Simulation summary

At the r2SCAN+rVV10 level, pyrite-type MgSe₂ (space group No. 205) shows a cell volume per atom of 22 Å³/atom.
At the r2SCAN+rVV10 level, Sc6GeSe5 (space group C2/m) shows a magnetic moment per atom of 0.0 μB per atom.
According to r²SCAN, V_{Au}× in TaPd₅Au₂ (space group No. 139) has a neutral vacancy formation energy E_f for the highest-electronegativity element of 1.04 eV and a ΔM_tot per vacancy of 0.00 μB.
At the r2SCAN+rVV10 level, In₂AlN₃(310) (space group No. 36) shows a surface formation energy of 1.9 J/m².
At the r²SCAN level, Co3Pt4 (space group I4/mmm) shows a magnetic moment per atom of 1.1 μB per atom.
At the r2SCAN+rVV10, against HSE06's band edges level, Sb_{Se} in Ag₂In₂Se₃S (space group No. 5) shows a donor energy level below the bottom of the conduction band of 1.15 eV, an E_A − E_V of 0.96 eV and a distance of the deepest charge transition level from the closer band edge of 0.21 eV.
According to r²SCAN, Mn₅Fe (space group No. 65) (elements: metals) has a formation energy of the most stable exchange antisite pair of -0.03 eV.
At the GGA-PBEsol level, CuAl35As36 (space group P-3m1) shows a magnetic moment per atom of 0.0 μB per atom.
According to r2SCAN+rVV10, NiAuBi₂(101̄1) (space group No. 164) (NSP calculation) has a surface formation energy of 0.9 J/m².
According to r²SCAN, Mn4Fe2Ga3 (space group I4/mmm) has a mass per unit volume of 7.27 g/cm3, an E_hull (compound itself excluded from the hull) of 83 meV per atom, an atomisation energy per atom of 3.51 eV per atom and an electronic DOS g(E_F) of 0.47 per eV per atom.
At the r²SCAN level, Ca₃Ir₂Ga₂ (space group No. 57) shows a ΔH_f of -0.6 eV per atom.
At the HSEsol level, La₂Ta₂(TeO₄)(PO₄)₄(SO₄) (space group No. 1) shows a computed minimum direct energy gap of 4.10 eV, a computed band gap including spin-orbit coupling of 4.07 eV, a mass per unit volume of 4.02 g/cm3 and an E_hull (compound itself excluded from the hull) of 113 meV per atom.
At the r2SCAN+U+rVV10 level, Bi₂CoO₃(SO₄) (space group No. 57) shows a maximum local magnetic moment of 2.57 μB, a magnetisation μ_0M of 0.00 T and a lowest energy among non-FM spin configurations, referenced to FM of -21 meV per magnetic atom.
According to r²SCAN, the (103) surface of HfNi2Si2 (space group I4/mmm) (no spin) has a surface formation energy of 1.8 J/m².
At the DFT-LDA level, CaHf(BO3)2 (space group R-3) shows a magnetic moment per atom of 0.0 μB per atom.
At the HSE level, Be₁₅Ge₁₇P₃₂ (space group No. 81) (NSP calculation) shows a ΔH_f of -0.3 eV per atom.